At the DFT (PBEsol) level, Be5Pd (F-43m) (+0.5% biaxial strain in the (110) plane) shows a N(E) within ~0.2 eV of EF of 0.147 states/eV per atom. According to DFT (PBEsol), HfZrVN3 (I4mm) (remark: doubtful) has a largest on-site spin moment of 0.857 μ_B. At the MACE-MPA-0 (machine-learned potential) level, a two-dimensional crystal of BiScSTe2 (under an in-plane biaxial strain of +3%) shows a strain energy per atom of 11.84 meV atom⁻¹ and an average in-plane stress σ2D (+ tensile, − compressive) of 2.045 N/m. At the vdW-DF-cx level, Al2NP (R3m) (-2.4% biaxial strain in the (0001) plane) (remark: without LO-TO splitting) shows a highest optical phonon frequency at Γ of 640 cm^-1. According to r2SCAN meta-GGA, hexagonal Hf5Ga3 (#193) ((0001) biaxial strain, ε∥ = +2.4%, ε⊥ = 0) has a N(E) within ~0.4 eV of EF of 0.664 states/eV per atom, a strain energy per atom of 22.36 meV atom⁻¹ and an avg. in-plane stress (+ = tension) of 7.346 GPa. According to PET-OMAD-S (machine-learned potential), rhombohedral Ti3Nb2N5 (#166) has an average volume per atom of 9.8 Å3/atom. According to MACE-MPA-0 (machine-learned potential), monoclinic Fe7Co5Ni2 (#10) has an average volume per atom of 11.7 Å3/atom. According to r2SCAN meta-GGA, cubic ordered Cd0.75Zn0.25S (#215) has a static εr of 9.1. At the DFT (PBE) level, tetragonal La2FeTiO6 (#123) (at 3 gigapascals) shows a net magnetization of 0.33 Bohr magnetons per atom. At the DFT (PBE) level, tetragonal Al4As3PO16 (#82) (-1.5% axial strain in the [001] direction) shows a unit-cell parameter a of 7.318 Å, a lattice constant c of 14.97 Å, a theoretical density of 2.566 g/cc, a mean nearest-neighbor separation of 1.679 Å, a minimum first-shell distance around Al of 1.755 Å and a maximum first-shell Al–neighbour separation r_max of 1.766 Å. At the LAK level, rhombohedral ordered AlAs0.5Sb0.5 (#160) shows a calculated band gap Eg of 1.01 eV. At the revPBE level, Ru5Co3Ni2 (Cmmm) (remark: doubtful: it includes the strain energy of another functional's geometry) shows an enthalpy of formation of 0.18 eV/atom. At the DFT (PBE) level, orthorhombic CdZn2S3 (#44) ((100) biaxial strain, ε∥ = +1%, ε⊥ = 0) (remark: without LO-TO splitting) shows a highest optical phonon frequency at Γ of 299 cm^-1. According to DFT-LDA, trigonal ZrSnO4 (#164) has a calculated band gap Eg of 2.09 eV. At the DFT (PBEsol) level, HfCrN2 (P3m1) shows a calculated band gap Eg of 0.00 eV. At the PET-OMat-S (machine-learned potential) level, monoclinic ordered Ge1.5Si1.5N4 (#5) ((010) plane strained biaxially by -2.4%) shows a strain energy per atom of 11.88 meV atom⁻¹ and an avg. in-plane stress (+ = tension) of -7.267 GPa. At the MS2 level, rhombohedral InGaNAs (#160) (remark: doubtful) shows a ⟨vF⟩ of 3.869 10⁵ m/s. According to PBEsol+D3(BJ), a two-dimensional crystal of gallium nitride has a hole eff. mass (directional harmonic avg.) of 1.191 m_e. At the r2SCAN+rVV10 level, ReTe2 (R3m) shows a DOS at EF of 0.695 states/eV per atom and a ⟨vF⟩ of 2.927 10⁵ m/s. At the DFT-LDA level, hexagonal ordered W0.25Mo0.75Te2 (#187) (remark: doubtful) shows a hole eff. mass (directional harmonic avg.) of 1.596 m_e. At the LAK level, ZnSiBi2 (P3m1) shows a N(E) within ~0.2 eV of EF of 0.278 states/eV per atom and a ⟨vF⟩ of 3.828 10⁵ m/s. According to PET-OMAD-S (machine-learned potential), orthorhombic InAl2Sb3 (#44) has a B0 of 45 GPa. According to LAK, monoclinic In3AlB2N6 (#8) (at 2.5 gigapascals) has a calculated minimum direct energy gap of 1.207 eV. According to MACE-MPA-0+D3(BJ) (machine-learned potential), tetragonal CsLaAu4O8 (#82) (remark: without LO-TO splitting) has a highest optical phonon frequency at Γ of 609 cm^-1.